{"compound": "TiSnSe₄", "space_group": "P3̄m1, No. 164", "system": "neutral Ti vacancy defect, 24-atom supercell, elemental reference states", "method": "PET-OMat-S (machine-learned potential)", "remark": "doubtful: it includes the strain energy of another functional's geometry", "defect formation enthalpy ΔHf [eV]": 4.7}
{"compound": "In₂GaAs₂Sb", "space_group": "P3m1, No. 156", "system": "neutral As-on-Sb antisite, 24-atom supercell, elemental reference states", "method": "revPBE", "remark": "doubtful: it includes the strain energy of another functional's geometry", "defect formation enthalpy ΔHf [eV]": -0.7}
{"compound": "TiW2NbSi4", "space_group": "Pmm2", "system": "neutral Ti-on-W antisite (next to 4 Nb, 6 Si and 2 W), 32-atom cell, from the pure elements", "method": "PET-MAD-S 1.6 (machine-learned potential)", "defect formation enthalpy ΔHf [eV]": -1.1}
{"compound": "RuO2", "space_group": "P42/mnm", "system": "neutral O interstitial, 24-atom cell, O-rich", "method": "SevenNet-0 (machine-learned potential)", "defect formation enthalpy ΔHf [eV]": 1.8}